Computed values

spinel Y2MgS4 [Fd-3m] by r2SCAN => F_vib(50 K) 38 meV/atom, F_vib(100 K) 35 meV/atom, F_vib(200 K) 20 meV/atom, F_vib(298 K) -5 meV/atom, F_vib(600 K) -123 meV/atom, F_vib(1000 K) -339 meV/atom
AsBiCa₂O₆ [Cmc2₁] by r2SCAN => F_vib(50 K) 62 meV/atom, F_vib(100 K) 60 meV/atom, F_vib(200 K) 49 meV/atom, F_vib(298 K) 30 meV/atom, F_vib(600 K) -66 meV/atom, F_vib(1000 K) -248 meV/atom
Ba₂F₄O₃W [Cc] by HSE06 => ε_∞ 2.88, refr. index 1.70, n_max − n_min 0.113, normal-incidence reflectivity from ε_∞ 0.067, electronic dipole polarizability 14.5 Å³ per formula unit
Cs3AlGe2O7 [C2/c], electrons by HSE06 with spin–orbit coupling => Seebeck coefficient S at T = 600 K and doping concentration 1e+18 cm⁻³ -468 μV K⁻¹, Seebeck coefficient S at T = 600 K and doping concentration 1e+19 cm⁻³ -274 μV K⁻¹, Seebeck coefficient S at T = 600 K and doping concentration 1e+20 cm⁻³ -107 μV K⁻¹